Computed values

## Na₂TlFeO₄ (P2/m)
PBEsol results
largest spin moment on one atom: 3.845 μB